First-principles data

| crystal | symmetry | case | theory | remark | result |
|---|---|---|---|---|---|
| hydroxyl-covered α-Al2O3(0001) bearing 5.1 bridging and 5.1 terminal OH per nm² | - | surface Al atom (bonded to 3 O, and to Cl of the adsorbate; 1.7 Å below the adsorbate-free surface's top heavy atom) beside reacted BCl3 (split into BCl2 (on O) and Cl (on Al)), surface coverage 0.73 nm⁻² | PBEsol ΔSCF on r2SCAN+rVV10 geometries | its lab check passed, but had no case like this; its calibration, in a metal, may not carry over; other products may be lower | Al 2p3/2 core-level binding energy (CLBE, from the surface's pre-adsorption vacuum level, aligned to one measured peak) 79.53 eV |
| β-Ga2O3 | C2/m | Ca on Ga's site next to Si on Ga's site, charge +1, spin 1/2, on the Ga site with 4 O at a mean 1.84 Å and the Ga site with 6 O at a mean 2.00 Å, about C1 symmetry, nucleus: Ga with 6 O at 1.93 to 2.06 Å, 2.06 Å from the atom with the most spin | HSE06 | - | ⁶⁹Ga quadrupole coupling constant 15.1 MHz; EFG asymmetry (Vxx − Vyy)/Vzz 0.78; net spin within the atom's Voronoi cell -0.005 electrons; integrated s spin density inside the atomic PAW sphere -0.003 electrons; site-projected net spin of p character (PAW sphere) -0.005 electrons |
| the reaction Ni(iPr-amd)2* → Ni(CH3CH(CH3)NC(CH2)NCH(CH3)CH3)(iPr-amd)* + H* on Ni/Si-terminated NiSi(111) precovered with 0.6 iPr-amd per nm² | - | 1.54 nm² cell, iPr-amd: N,N'-diisopropylacetamidinate | rev-vdW-DF2 | this method missed its lab check on clean surfaces' barriers | apparent activation energy relative to the gas-phase reactant -0.90 eV |
| cation–anion codoped Pca2₁ HfO2 (Al on 6.25% of cation sites, H on 3.12% of anion sites) | - | σ = 0, one Hf30Al2O62H2 SQS supercell, coherent polarization reversal with polar/spacer layer exchange | HSE06 on r2SCAN+rVV10 geometries | another path to the same state is lower | calculated band gap (at the transition state) 6.1 eV |
| Ta4N5 | I4/m, #87 | In dissolved, chemical potentials bounded by the elemental phases or spontaneous vacancy formation, competing compounds not considered | optB86b-vdW on r2SCAN geometries | not checked against measurements; this route is in doubt | equilibrium Ea for interstitial diffusion from the ground-state site, Ta-rich 5.14 eV; equilibrium Ea for interstitial diffusion from the ground-state site, N-rich 6.83 eV |
| CH2OH adsorbed on Ru(10-15) precovered with 1.8 (Cp) per nm² | - | 1.69 nm² cell | RPBE//rev-vdW-DF2 | the same calculation in rev-vdW-DF2 missed its lab check on clean surfaces | E_f [CH4(g)/H2O(g)/H2(g) reference] 1.48 eV |
| bare AlN(10-10) | - | C atom (in C4H10Al; bonded to 2 H, C and Al) of reacted AlEt3 (split into C4H10Al (on Al and N) and C2H5 (on Al)), coverage 1.08 per nm² | r2SCAN on r2SCAN+rVV10 geometries | other products may be lower | Bader charge on C in the ground state -0.59 e; Bader charge on core-ionised C, counting the hole's positive charge -1.29 e; Bader electron gain ΔN of the adsorbate in response to core ionization (overestimates the transferred charge) 0.17 |
| clean Ge(100)-p(2×2) surface with asymmetric dimers | - | C atom (bonded to 3 H and O) of intact adsorbed SiMe3(OMe), surface coverage 0.78 nm⁻² | r2SCAN ΔSCF on r2SCAN+rVV10 geometries | not checked against measurements | carbon 1s core-level binding-energy shift relative to C bonded to 3 H and O in gaseous Si(CH3)3OCH3 -0.62 eV; initial-state part of the C 1s shift (relative to C bonded to 3 H and O in gaseous SiMe3(OMe)) 1.46 eV; final-state (screening) part of the C 1s shift (relative to C bonded to 3 H and O in gaseous SiMe3(OMe)) -2.08 eV |
| Ir(111)-(2×2) with 0.25 ML of O in fcc sites | - | O atom (in Cl3OW; bonded to W) of reacted WOCl4 (split into Cl3OW (on Ir and O) and Cl (on Ir)), surface coverage 0.98 nm⁻² | r2SCAN ΔSCF on r2SCAN+rVV10 geometries | its lab check passed, but had no case like this; other products may be lower | O 1s core-level binding energy relative to EF (calibrated against one experimental peak) 530.33 eV |
| zircon-type ZrSiO4 | - | Y-on-Zr substitution (YZr), charge +1, spin 1, about C1 symmetry, nucleus: O with 1 Si at 1.67 Å, 1 Zr at 2.20 Å and 1 Y at 2.61 Å, with the most spin | PBEsol on HSE06 geometries | - | isotropic part of the ¹⁷O hyperfine tensor -10.7 MHz; anisotropic ¹⁷O hyperfine coupling constant b (A∥ = a + 2b) -25.4 MHz; ¹⁷O quadrupolar coupling constant CQ -4.38 MHz; net spin within the atom's Voronoi cell 0.336 electrons |
| amorphous HfO2 with 6.7 F atoms/nm² | - | Br atom (bonded to Hf of the surface) of reacted HBr (split into Br (on Hf) and H (on O)), surface coverage 0.84 nm⁻² | HSE06 ΔSCF on r2SCAN+rVV10 geometries | not checked against measurements; one small patch, and a learned potential made the glass; the surface is metastable, as it has a lower form; other products may be lower | Br 3d5/2 BE shift (reference: Br attached to H in HBr vapor) -3.74 eV |
| Aurivillius-phase SBT | Cmc2_1, #36 | Mn-on-Sr substitution (MnSr) | r2SCAN with HSE06 band edges | less sure for a partly filled d or f shell; the host's gap is unsure; this method missed its lab check | ε(+2/+3) − Ev 0.78 eV; Ec − ε(+2/+3) 2.98 eV; ε(+1/+2) − Ev 1.11 eV; Ec − ε(+1/+2) 2.66 eV; ε(0/+1) − Ev 1.87 eV; Ec − ε(0/+1) 1.90 eV |
| diamond (carbon) | - | Mg-Ge pair (MgC–GeC), spin magnetic moments of 1 and 0 μB in charge states +1 and 0, respectively | r2SCAN | it has rearranged away from the named sites | mass-weighted lattice relaxation ΔQ between the +1 and 0 charge states 0.21 amu^½ Å; largest atomic displacement between the +1 and 0 charge states 0.03 angstrom |
| the reactant complex of the gas-phase ligand exchange SnH2(CH3)2 + AlH3 → SnH3(CH3) + AlH2(CH3) | - | singlet | ωB97X-D3(BJ) | - | Al–C distance (bond formed in the reaction) 3.64 angstrom; aluminum-carbon bond order from Mayer analysis for the bond that the reaction forms 0.00 |
| Pt on Si's site with added H near the interface of SiO2 on Si0.75Ge0.25(001) strained to Si | - | Si0.75Ge0.25 side of interface 1, d = 3.4 Å | HISS | one site in one model; not checked against measurements | Eb(H) at constant q = +1 (vs. free H atom, Eb > 0 means bound) 2.58 eV; Eb(H) at constant q = 0 (vs. free H atom, Eb > 0 means bound) 2.33 eV; Eb(H) at constant q = -1 (vs. free H atom, Eb > 0 means bound) 2.68 eV; Eb(H) at constant q = -2 (vs. free H atom, Eb > 0 means bound) 2.65 eV; binding energy (BE) relative to gas-phase atomic H (EF − E_VBM = 0 in Si0.75Ge0.25, positive means bound) 2.46 eV; energy released on binding a free H atom with the Fermi level in the middle of the Si0.75Ge0.25 band gap 2.51 eV |
| beryllia | P6_3mc, #186 | wurtzite phase, under pure shear stress on the (0001) plane in the [2-1-10] direction | r2SCAN | - | length of the most stretched Be–O bond at 0% shear strain 1.645 angstrom; length of the most stretched Be–O bond at 1.4% shear strain 1.649 angstrom; length of the most stretched Be–O bond at 3.5% shear strain 1.656 angstrom; length of the most stretched Be–O bond at 7% shear strain 1.668 angstrom; length of the most stretched Be–O bond at 10.5% shear strain 1.680 angstrom; length of the most stretched Be–O bond at 14% shear strain 1.694 angstrom |
| clean p(2×2)-reconstructed Si(100) surface with asymmetric dimers | - | band of the antisymmetric N-C stretch of CH3 bonded to N (one mode per cell) at the reacting site after the step SiMe3(NMe2) → SiMe3* + NMe2*, slab model with a cell area of 1.2 nm² | PBEsol | the product may have lower forms | mean bond length ⟨r⟩ of the stretching bonds 1.445 angstrom |
| unmodified RuAl (110) surface | - | ordered monolayer of the amine C8H19N (R-NH2 → RNH2*, R = octyl) | rev-vdW-DF2 | not checked against measurements; r2SCAN+rVV10's magnetism here may be an artefact; a small difference, which magnifies errors | ΔE_rxn per additional molecule for a coverage change from 3.19 to 3.99 nm⁻² (exothermic if negative) -1.3 eV; ΔE_rxn per additional molecule for a coverage change from 3.99 to 5.32 nm⁻² (exothermic if negative) -1.1 eV |
| an extra Cl atom in amorphous Ir45Ta55 | - | in one cell, at the highest saddle of the easiest endless path, with nearby atoms Ir 2.27, Ta 2.31, Ta 2.34, Ta 2.40, Ta 2.49, Ta 2.90 Å away, without zero-point energy | RPBE on rescaled r2SCAN geometries | not checked against measurements; for H in metallic glasses such barriers are mostly above the measured ones; a learned potential made the glass | activation energy Qp for permeation from gaseous Cl2 on a per-atom basis 3.75 eV |
| the reactant complex of the gas-phase addition Mo((CH3)3CN)2Cl2 + BH3 → MoH(BH2NC(CH3)3)((CH3)3CN)Cl2 | - | singlet | ωB97X-D3(BJ) | - | boron–hydrogen distance for the bond that the reaction cleaves 1.29 angstrom; Mayer bond order of the reaction's scissile B–H bond 0.58; Mo–H distance (bond formed in the reaction) 1.85 angstrom; molybdenum-hydrogen bond order from Mayer analysis for the bond that the reaction forms 0.29; B–N distance (bond formed in the reaction) 3.41 angstrom; boron-nitrogen bond order from Mayer analysis for the bond that the reaction forms 0.00 |
| gallium(III) arsenide | - | B-As pair (BGa–AsGa), charge +2, Cs symmetry, local vibrational mode: the 3rd highest of 3 | HSE06 at r2SCAN's lattice | - | harmonic vibrational frequency (64-site supercell, single k-point) 451 cm^-1 |
| α-cristobalite SiO2(101) with single silanols (one OH per surface Si) at 4.9 per nm² | - | reaction O-SnMe(NMe2)2* + O3 → O-Sn(NMe2)2(OOOMe)* (oxidant's insertion; following O-H* + SnMe(NMe2)3 → O-SnMe(NMe2)2* + HNMe2; the grafted Sn is bonded to one O of the surface), 1.63 nm² simulation cell | transition-state theory on HSE06-D3(BJ)//r2SCAN+rVV10 | not checked against measurements; a spin crossing wasn't calculated; a structure isn't fully relaxed; its electronic state is in doubt; one determinant describes ozone poorly; the surface has already gained unpaired spins | log k (base 10, s⁻¹) referenced to the adsorbed state, T = 100 °C -3.5; log k (base 10, s⁻¹) referenced to the adsorbed state, T = 200 °C -0.1; log k (base 10, s⁻¹) referenced to the adsorbed state, T = 300 °C 2.2; log k (base 10, s⁻¹) referenced to the adsorbed state, T = 400 °C 3.8 |
| indium gallium zinc oxide | R3m, #160 | Sb-on-Zn substitution (SbZn), ordered structure, charge state +2, 1 unpaired electron, free-carrier scattering neglected, defect concentration 1 × 10²⁰ cm⁻³ | HSE06 (partly with r2SCAN force constants) + T-matrix and Boltzmann transport | the same calculation in r2SCAN missed its lab check on dopants that give free carriers; the defect's scattering is probably a little low; leaves out scattering by the defect's spin or reorientation; the real, disordered material conducts heat much less well | 300 K lattice thermal conductivity k⊥c 14.2 W/(m K); lattice thermal conductivity along the c axis at room temperature 9.29 W/(m K) |
| one Re atom on free-standing monolayer 1H-MoS2 with Re in place of one Mo | - | - | rev-vdW-DF2 on r2SCAN+rVV10 geometries | the same calculation in r2SCAN+rVV10 missed its lab check | transition-state energy for penetration relative to the free atom -1.37 eV; ΔETS for passing through the sheet (ref. adatom on pristine sheet) 0.49 eV |